Ba2ScTaO6 [No. 25] (+1.5% [100] uniaxial strain) was studied in r2SCAN, where its volume per atom equals 14 Å³ per atom.
SnPI [No. 156] was studied in PBE+D3(BJ) (remark: without LO-TO splitting), where its highest-frequency Γ mode without LO–TO splitting equals 288 cm-1.
ordered Sn0.5Si0.5O2 [No. 65] ((010)-plane biaxial strain: -1.5%) was studied in PBE0@PBE, where its calculated bandgap equals 5.2 eV.
Ga3AgSn [No. 160] was studied in PBEsol, where its volume per atom equals 19 Å³ per atom.